dissociative attachment process e + HfF(NH3) → F⁻ + Hf(NH3) in the gas phase
functional: r2SCAN-D4//ωB97X-D3(BJ)
remark: not checked against measurements
0 K thermochemical threshold energy: 3.89 eV

gas-phase dissociative ionization e⁻ + Ir(C5Me5)(C2H4)2 → Ir(C2H4)2⁺ + C5Me5 + 2 e⁻
functional: B2GP-PLYP-D3(BJ)//ωB97X-D3(BJ)
remark: not checked against measurements; a ground state's spin is unsure
0 K thermochemical threshold energy: 11.72 eV

the gas-phase ion-pair formation e⁻ + SiHFClBr → SiFClBr⁺ + H⁻ + e⁻
functional: CCSD(T)//ωB97X-D3(BJ)
remark: not checked against measurements
0 K thermochemical threshold energy: 11.26 eV

gas-phase dissociative electron attachment e⁻ + TiCp(OH)2 → TiCp(OH) + OH⁻
functional: r2SCAN-D4//ωB97X-D3(BJ)
remark: not checked against measurements
0 K thermochemical threshold energy: 3.29 eV

the gas-phase dissociative ionization e⁻ + WCp(NO) → WCp⁺ + NO + 2 e⁻
functional: PBE0-D3(BJ)//ωB97X-D3(BJ)
remark: not checked against measurements; a ground state's spin is unsure
0 K thermochemical threshold energy: 10.15 eV

gas-phase electron-impact dissociative ionization e + CCl2Br → CCl2⁺ + Br + 2e
functional: CCSD(T)//ωB97X-D3(BJ)
remark: not checked against measurements
0 K thermochemical threshold energy: 11.36 eV

gas-phase dissociative ionization e⁻ + nBu → 1-C4H8 + H⁺ + 2 e⁻, parent molecule: butyl radical
functional: B2GP-PLYP-D3(BJ)//ωB97X-D3(BJ)
remark: not checked against measurements
0 K thermochemical threshold energy: 14.96 eV

the gas-phase dissociative ionization e⁻ + PCl5 → PCl4⁺ + Cl + 2 e⁻
functional: r2SCAN-D4//ωB97X-D3(BJ)
remark: not checked against measurements
0 K thermochemical threshold energy: 9.28 eV

gas-phase dissociative electron attachment e⁻ + SiH(NMe2)2 → SiH(NMe2) + NMe2⁻
functional: PBE0-D3(BJ)//ωB97X-D3(BJ)
remark: not checked against measurements
0 K thermochemical threshold energy: 1.85 eV

gas-phase DEA pathway from BH2(NH2) to the fragment anion NH2⁻ and its neutral counterpart BH2
functional: PBE0-D3(BJ)//ωB97X-D3(BJ)
remark: not checked against measurements
0 K thermochemical threshold energy: 5.41 eV

dissociative attachment process e + GeHI → I⁻ + GeH in the gas phase
functional: PBE0-D3(BJ)//ωB97X-D3(BJ)
remark: not checked against measurements
0 K thermochemical threshold energy: -0.09 eV

gas-phase ion-pair formation e⁻ + SnMe2(NH2) → SnMe2⁺ + NH2⁻ + e⁻
functional: ωB97M-V//ωB97X-D3(BJ)
remark: not checked against measurements
0 K thermochemical threshold energy: 9.09 eV

gas-phase electron-impact dissociative ionization e + LaCl2I → LaClI⁺ + Cl + 2e
functional: PBE0-D3(BJ)//ωB97X-D3(BJ)
remark: not checked against measurements
0 K thermochemical threshold energy: 11.17 eV

gas-phase dissociative ionization e⁻ + Hmmp → mmp + H⁺ + 2 e⁻, parent molecule: 1-methoxy-2-methyl-2-propanol, mmp: 1-methoxy-2-methyl-2-propoxyl radical
functional: PBE0-D3(BJ)//ωB97X-D3(BJ)
0 K thermochemical threshold energy: 17.95 eV

the gas-phase ion-pair formation e⁻ + HfH2Cl2 → HfH2Cl⁺ + Cl⁻ + e⁻
functional: r2SCAN-D4//ωB97X-D3(BJ)
remark: not checked against measurements
0 K thermochemical threshold energy: 9.43 eV

the gas-phase ion-pair formation e⁻ + Hf(NMe2)3(OH) → Hf(NMe2)3⁺ + OH⁻ + e⁻
functional: r2SCAN-D4//ωB97X-D3(BJ)
remark: not checked against measurements
0 K thermochemical threshold energy: 9.26 eV

gas-phase dissociative electron attachment e⁻ + Zr(MeCp)2Me(OMe) → Zr(MeCp)2(OMe)⁻ + CH3
functional: r2SCAN-D4//ωB97X-D3(BJ)
remark: not checked against measurements
0 K thermochemical threshold energy: 2.18 eV

Ir(NH2)⁺ + NH2⁻ channel in the electron-impact ion-pair dissociation of gas-phase Ir(NH2)2
functional: ωB97M-V//ωB97X-D3(BJ)
remark: not checked against measurements
0 K thermochemical threshold energy: 10.97 eV

reaction CHF=CH(g) + e⁻ → CHFC⁺(g) + H(g) + 2e⁻, parent molecule: 2-fluorovinyl radical
functional: ωB97M-V//ωB97X-D3(BJ)
remark: not checked against measurements
0 K thermochemical threshold energy: 14.89 eV

the gas-phase ion-pair formation e⁻ + Hf(NMe2)3 → Hf(NMe2)2⁺ + NMe2⁻ + e⁻
functional: B2GP-PLYP-D3(BJ)//ωB97X-D3(BJ)
remark: not checked against measurements
0 K thermochemical threshold energy: 9.04 eV

the gas-phase ion-pair formation e⁻ + MgH(iPr) → MgH⁻ + iPr⁺ + e⁻
functional: B2GP-PLYP-D3(BJ)//ωB97X-D3(BJ)
remark: not checked against measurements
0 K thermochemical threshold energy: 8.75 eV

gas-phase electron-impact dissociative ionization e + Zn(GeH3)Cl → Zn(GeH3)⁺ + Cl + 2e
functional: PBE0-D3(BJ)//ωB97X-D3(BJ)
remark: not checked against measurements
0 K thermochemical threshold energy: 11.34 eV

dissociative electron ionisation of an isolated Ni(CO)3(PF3) molecule into Ni(CO)3⁺, neutral PF3 and 2 outgoing electrons
functional: ωB97M-V//ωB97X-D3(BJ)
remark: not checked against measurements; far from the other functionals; the double hybrid and the other functionals disagree
0 K thermochemical threshold energy: 8.64 eV

dissociative attachment process e + ReOCl → Cl⁻ + ReO in the gas phase
functional: B2GP-PLYP-D3(BJ)//ωB97X-D3(BJ)
remark: not checked against measurements; a ground state's spin is unsure; lacks the spin-orbit correction
0 K thermochemical threshold energy: 1.16 eV

gas-phase ion-pair formation e⁻ + SnMe(OMe)3 → SnMe(OMe)2⁻ + OCH3⁺ (rearranged) + e⁻
functional: PBE0-D3(BJ)//ωB97X-D3(BJ)
remark: not checked against measurements
0 K thermochemical threshold energy: 8.10 eV

gas-phase DEA pathway from ZnF(NH2) to the fragment anion NH2⁻ and its neutral counterpart ZnF
functional: ωB97M-V//ωB97X-D3(BJ)
remark: not checked against measurements
0 K thermochemical threshold energy: 2.85 eV

ionizing electron–YBr2(NH2) collision producing YBr2 + NH2⁺ + 2e in the gas phase
functional: ωB97M-V//ωB97X-D3(BJ)
remark: not checked against measurements
0 K thermochemical threshold energy: 15.51 eV

gas-phase dissociative electron attachment e⁻ + Hf(NMe2)3 → Hf(NMe2)2⁻ + NMe2
functional: PBE0-D3(BJ)//ωB97X-D3(BJ)
remark: not checked against measurements
0 K thermochemical threshold energy: 3.66 eV

gas-phase ion-pair formation e⁻ + nPrCHO → CH3CH2CHCHO⁺ (rearranged) + H⁻ + e⁻, parent molecule: butanal
functional: r2SCAN-D4//ωB97X-D3(BJ)
remark: not checked against measurements
0 K thermochemical threshold energy: 9.76 eV

gas-phase dissociative ionization e⁻ + GaMe3(NCMe) → GaMe3 + MeCN⁺ + 2 e⁻, NCMe: acetonitrile
functional: B2GP-PLYP-D3(BJ)//ωB97X-D3(BJ)
remark: not checked against measurements
0 K thermochemical threshold energy: 12.54 eV

gas-phase dissociative electron attachment e⁻ + Ta(NEt)Br3 → TaBr3 + NEt⁻
functional: PBE0-D3(BJ)//ωB97X-D3(BJ)
remark: not checked against measurements; a ground state's spin is unsure
0 K thermochemical threshold energy: 5.95 eV

gas-phase electron-impact dissociative ionization e + WOBr → WO⁺ + Br + 2e
functional: ωB97M-V//ωB97X-D3(BJ)
remark: not checked against measurements
0 K thermochemical threshold energy: 11.78 eV